DFT results

When RbKN4 (C2/m) is calculated with SOGGA, the calculated energy band gap is 0.00 eV.
When Mo substituting for Fe (site 2 of 5) in MnFe5PdNi3 (P4mm) (20% Mo) is calculated with PBEsol+DMFT, the largest persistent d-electron local moment in the paramagnet is 3.143 Bohr magnetons and the maximum equal-time d-shell moment is 3.428 Bohr magnetons.
We ran r2SCAN+rVV10 on the Sb_S defect (site 1 of 2) in a sheet of ZrS₂Br₂ (25% Sb doping) (remark: doubtful) and found that its electron affinity χ is 5.23 eV.
When MgZnGa₂Al₂O₈ (Imm2) is calculated with G0W0+BSE, the refractive index at 589 nm including excitonic effects is 1.839.